With DFT (r2SCAN), we obtain for the V-Rh-Pt compound VRh5Pt6 [#71] a nearest-neighbour Rh–Pt distance of 2.65 angstrom, a minimum Rh–Rh interatomic distance of 2.68 angstrom and a nearest-neighbour V–Rh distance of 2.68 angstrom. Calculations on Sr2Rh9B6 (strontium rhodium boride) [#191] with DFT (r2SCAN) yield a nearest-neighbour Rh–B distance of 2.14 angstrom and a nearest-neighbour Sr–Rh distance of 3.03 angstrom. Calculations on K2CeCu2S4 [C2/m] with DFT (r2SCAN) yield a nearest-neighbour Cu–S distance of 2.31 angstrom, a nearest-neighbour Ce–S distance of 2.74 angstrom and a nearest-neighbour K–S distance of 3.20 angstrom. Calculations on V2O3F3 [#1] with r²SCAN+U yield a nearest-neighbour V–O distance of 1.61 angstrom and a nearest-neighbour V–F distance of 1.89 angstrom. Calculations on Rb2Np2TiS6 (rubidium neptunium titanium sulfide) [#12] with r²SCAN+rVV10 yield a nearest-neighbour Ti–S distance of 2.50 angstrom, a nearest-neighbour Np–S distance of 2.76 angstrom and a nearest-neighbour Rb–S distance of 3.28 angstrom. With DFT (r2SCAN), we obtain for InTi4S8 (indium titanium sulfide) [#166] a nearest-neighbour Ti–S distance of 2.43 angstrom and a nearest-neighbour In–S distance of 2.80 angstrom. Calculations on NiCuTeO6 [#102] with r²SCAN+U yield a nearest-neighbour Ni–O distance of 1.92 angstrom, a nearest-neighbour Te–O distance of 1.92 angstrom and a nearest-neighbour Cu–O distance of 1.96 angstrom. Calculations on EuCl3 [P21/m] with r²SCAN+rVV10 yield a nearest-neighbour Eu–Cl distance of 2.86 angstrom. With r²SCAN+rVV10, we obtain for C20H18N4 [#2] a nearest-neighbour C–H distance of 1.08 angstrom, a nearest-neighbour C–N distance of 1.28 angstrom and a minimum C–C interatomic distance of 1.38 angstrom. Calculations on the Zr-Fe-Ga compound ZrFe5Ga7 [#44] with DFT (r2SCAN) yield a nearest-neighbour Fe–Ga distance of 2.47 angstrom, a minimum Fe–Fe interatomic distance of 2.49 angstrom and a nearest-neighbour Zr–Ga distance of 2.80 angstrom. Calculations on C3H5KN2O5 [#58] with r²SCAN+rVV10 yield a nearest-neighbour O–H distance of 0.97 angstrom, a nearest-neighbour N–H distance of 1.01 angstrom, a nearest-neighbour C–O distance of 1.23 angstrom and a nearest-neighbour K–O distance of 2.67 angstrom. With DFT (r2SCAN), we obtain for Yb2SnNbO6 (ytterbium tin niobium oxide) [#12] a nearest-neighbour Nb–O distance of 1.98 angstrom, a nearest-neighbour Yb–O distance of 2.20 angstrom and a nearest-neighbour Sn–O distance of 2.33 angstrom. With DFT (r2SCAN), we obtain for the Sr-La compound SrLa5 [#123] a minimum La–La interatomic distance of 3.72 angstrom and a minimum Sr–Sr interatomic distance of 3.81 angstrom. With DFT (r2SCAN), we obtain for ordered Rb0.25K0.75O2 [#139] a minimum O–O interatomic distance of 1.34 angstrom, a nearest-neighbour K–O distance of 2.66 angstrom and a nearest-neighbour Rb–O distance of 3.03 angstrom. Calculations on the Ni-Rh-Cu-In compound NiRh4CuIn2 [#123] with DFT (r2SCAN) yield a nearest-neighbour Ni–Rh distance of 2.66 angstrom, a nearest-neighbour Rh–In distance of 2.66 angstrom and a nearest-neighbour Rh–Cu distance of 2.68 angstrom. Calculations on the Ni-Al compound Ni8Al [#139] with DFT (r2SCAN) yield a minimum Ni–Ni interatomic distance of 2.45 angstrom and a nearest-neighbour Ni–Al distance of 2.48 angstrom. Calculations on the Dy-Pd-Pb compound Dy2Pd2Pb [#127] with DFT (r2SCAN) yield a minimum Pd–Pd interatomic distance of 2.77 angstrom, a nearest-neighbour Dy–Pd distance of 2.88 angstrom and a nearest-neighbour Pd–Pb distance of 3.09 angstrom. Calculations on RuSbTe [P21] with DFT (r2SCAN) yield a nearest-neighbour Ru–Sb distance of 2.58 angstrom and a nearest-neighbour Ru–Te distance of 2.59 angstrom. With DFT (r2SCAN), we obtain for Ra2LuNbO6 [Fm-3m] a nearest-neighbour Nb–O distance of 2.01 angstrom, a nearest-neighbour Lu–O distance of 2.22 angstrom and a nearest-neighbour Ra–O distance of 3.00 angstrom. Calculations on Pb2Np3S8 [C2/m] with r²SCAN+rVV10 yield a nearest-neighbour Np–S distance of 2.63 angstrom and a nearest-neighbour Pb–S distance of 2.94 angstrom. With r²SCAN+rVV10, we obtain for LiAg5Br8 (lithium silver bromide) [#82] a nearest-neighbour Li–Br distance of 2.59 angstrom and a nearest-neighbour Ag–Br distance of 2.67 angstrom. Calculations on CuPuSbH [#156] with DFT (r2SCAN) yield a nearest-neighbour Cu–H distance of 1.63 angstrom, a nearest-neighbour Pu–H distance of 2.49 angstrom and a nearest-neighbour Cu–Sb distance of 2.55 angstrom. Calculations on Ac3Ga6O14 (actinium gallium oxide) [#150] with DFT (r2SCAN) yield a nearest-neighbour Ga–O distance of 1.80 angstrom and a nearest-neighbour Ac–O distance of 2.49 angstrom. Calculations on Ni2CoV2O8 (nickel cobalt vanadium oxide) [#64] with r²SCAN+U yield a nearest-neighbour V–O distance of 1.70 angstrom, a nearest-neighbour Ni–O distance of 2.01 angstrom and a nearest-neighbour Co–O distance of 2.05 angstrom. With DFT (r2SCAN), we obtain for the Ta-Al compound Ta11Al4 [#10] a minimum Ta–Ta interatomic distance of 2.55 angstrom, a nearest-neighbour Ta–Al distance of 2.67 angstrom and a minimum Al–Al interatomic distance of 2.69 angstrom. Calculations on C16H24Cl4N2Pd [#5] with r²SCAN+rVV10 yield a nearest-neighbour N–H distance of 1.03 angstrom, a nearest-neighbour H–C distance of 1.08 angstrom, a minimum C–C interatomic distance of 1.39 angstrom, a nearest-neighbour H–Cl distance of 2.25 angstrom and a nearest-neighbour Pd–Cl distance of 2.31 angstrom. Calculations on Au5Sb (gold antimonide) [#12] with DFT (r2SCAN) yield a minimum Au–Au interatomic distance of 2.91 angstrom and a nearest-neighbour Au–Sb distance of 2.95 angstrom. With DFT (r2SCAN), we obtain for the Mg-Zr-Zn compound MgZr2Zn2 [#65] a minimum Zn–Zn interatomic distance of 2.51 angstrom, a nearest-neighbour Mg–Zn distance of 2.76 angstrom and a nearest-neighbour Zr–Zn distance of 2.86 angstrom. Calculations on the Sc-Co-Rh-In compound Sc4CoRh2In [#166] with DFT (r2SCAN) yield a nearest-neighbour Sc–Co distance of 2.67 angstrom, a nearest-neighbour Sc–Rh distance of 2.73 angstrom and a nearest-neighbour Sc–In distance of 2.92 angstrom. With DFT (r2SCAN), we obtain for Mn3IrGe (manganese iridium germanide) [#198] a nearest-neighbour Ir–Ge distance of 2.49 angstrom and a nearest-neighbour Mn–Ge distance of 2.66 angstrom. Calculations on KLi2AcSb2 [P-3m1] with r²SCAN+rVV10 yield a nearest-neighbour Li–Sb distance of 2.80 angstrom, a nearest-neighbour Ac–Sb distance of 3.43 angstrom and a nearest-neighbour K–Li distance of 3.49 angstrom. With DFT (r2SCAN), we obtain for the Ca-Au-In compound CaAu2In2 [#62] a nearest-neighbour Au–In distance of 2.69 angstrom and a nearest-neighbour Ca–Au distance of 3.14 angstrom.